Simulation summary

DFT-r2SCAN gives Co2InZr (Fm-3m) a magnetic moment per atom of 0.00 μ_B/atom.
r2SCAN+rVV10 gives HNbSe2 (R3m) a magnetic moment per atom of 0.00 μ_B/atom.
DFT-r2SCAN gives CsI2NaO6 (R3) a magnetic moment per atom of 0.00 μ_B/atom.
DFT-PBEsol gives Al2SnTe4 (R-3m) a magnetic moment per atom of 0.00 μ_B/atom.
r2SCAN+rVV10 gives MgBeN (R-3m) a magnetic moment per atom of 0.00 μ_B/atom.
DFT-r2SCAN gives GaMo2Nb (P42/mmc) a magnetic moment per atom of 0.00 μ_B/atom.
r2SCAN+rVV10 predicts that CuFeGa2Te4 (P3m1) has a magnetic moment per atom of 0.00 μ_B/atom.
DFT-PBEsol gives Li2Mo2N4Zn (P63mc) a magnetic moment per atom of 0.00 μ_B/atom.
DFT-r2SCAN gives Ca2S6SnSr3 (P1) a magnetic moment per atom of 0.00 μ_B/atom.
DFT-r2SCAN predicts that B3BeKN4 (Pmma) has a magnetic moment per atom of 0.00 μ_B/atom.
r2SCAN+rVV10 predicts that BaTe6 (P4/mmm) has a magnetic moment per atom of 0.00 μ_B/atom.
DFT-r2SCAN predicts that C2CrMo (P-6m2) has a magnetic moment per atom of 0.00 μ_B/atom.
DFT-r2SCAN predicts that calcite-type BInO3 has a magnetic moment per atom of 0.00 μ_B/atom.
DFT-r2SCAN predicts that LiLuSn2 (Cmcm) has a magnetic moment per atom of 0.00 μ_B/atom.
DFT-r2SCAN gives BeCoLaSi2 (I-4m2) a magnetic moment per atom of 0.00 μ_B/atom.
DFT-r2SCAN gives BeClLi2P (P4/nmm) a magnetic moment per atom of 0.00 μ_B/atom.
DFT-r2SCAN predicts that F6HfHg (R-3) has a magnetic moment per atom of 0.00 μ_B/atom.
DFT-r2SCAN predicts that Ag3Tl7 (P63mc) has a magnetic moment per atom of 0.00 μ_B/atom.
r2SCAN+rVV10 predicts that KSSe (I-42d) has a magnetic moment per atom of 0.00 μ_B/atom.
r2SCAN+rVV10 predicts that AgCd2LuSe4 (P3m1) has a magnetic moment per atom of 0.00 μ_B/atom.
r2SCAN+rVV10 predicts that Li6Ca5In4Cl20 (P-3) has a magnetic moment per atom of 0.00 μ_B/atom.
r2SCAN+rVV10 predicts that In2MgSe4 (P-1) has a magnetic moment per atom of 0.00 μ_B/atom.
DFT-HSE06 gives CdHg2P2 (I212121) a magnetic moment per atom of 0.00 μ_B/atom.
DFT-r2SCAN gives GePoO4 (P2/c) a magnetic moment per atom of 0.00 μ_B/atom.
r2SCAN+rVV10 gives Cr6InO24Rb2Tl3 (C2/m) a magnetic moment per atom of 0.00 μ_B/atom.
DFT-r2SCAN gives MoNa2Se4 (I-42m) a magnetic moment per atom of 0.00 μ_B/atom.
DFT-r2SCAN predicts that BeCuSc2 (Fm-3m) has a magnetic moment per atom of 0.00 μ_B/atom.
DFT-r2SCAN predicts that rhombohedral BaBiO3 (R-3) has a magnetic moment per atom of 0.00 μ_B/atom.
DFT-r2SCAN gives PPdS (Pbcn) a magnetic moment per atom of 0.00 μ_B/atom.
DFT-r2SCAN predicts that antiperovskite Ce3InN (remark: the magnetic order is undecided) has a magnetic moment per atom of 0.00 μ_B/atom.
r2SCAN+rVV10 gives CrCuS2 (R3m) a magnetic moment per atom of 0.00 μ_B/atom.
r2SCAN+rVV10 gives Ho2S2Se (Immm) (remark: 4f moments left out) a magnetic moment per atom of 0.00 μ_B/atom.